Sn₃CdPb₂S₆ (space group P1̄, no. 2), neutral interstitial tin (Snᵢ), 36-atom supercell by HSE06 => calculated widest gap in the density of states around EF 0.337 eV, calculated HOMO-LUMO gap 0.337 eV